ωB97M-V/SMD//B3LYP-D4 with no outer waters run on [In(H2O)6]3+ (solvent: water), octahedral, singlet finished: q_IAO(In) = 1.79 e, average IAO charge per water ligand = 0.20 e, intrinsic atomic orbital (IAO) charge of the most positive hydrogen = 0.451 e
ωB97M-V/SMD//B3LYP-D4 with no outer waters run on [InCl6]³⁻ in aqueous solution, octahedral, singlet finished: q_IAO(In) = 0.93 e, average net charge per Cl ligand from IAO population analysis = -0.65 e
ωB97M-V/SMD//B3LYP-D4 with no outer waters run on dication [In(C3H5O3)(H2O)4]²⁺ in water, octahedral, singlet, ligand bound by 1 alcohol OH and 1 carboxyl O, protonated at coordinated alcohol O; ligand, in any protonation state: L-lactate finished: q_IAO(In) = 1.71 e, intrinsic atomic orbital charge on the L-lactate ligand = -0.5 e, average IAO charge per water ligand = 0.20 e, intrinsic atomic orbital (IAO) charge of the most positive hydrogen = 0.451 e
ωB97M-V/SMD//B3LYP-D4 with no outer waters run on [In(C10H12N2O8)(OH)]²⁻(aq), distorted capped trigonal prismatic, singlet, ligand bound by 2 amine N and 4 carboxyl O; ligand, in any protonation state: ethylenediaminetetraacetate finished: q_IAO(In) = 1.39 e, intrinsic atomic orbital charge on the ethylenediaminetetraacetate ligand = -2.73 e, IAO charge on the hydroxide ligand = -0.66 e, intrinsic atomic orbital (IAO) charge of the most positive hydrogen = 0.364 e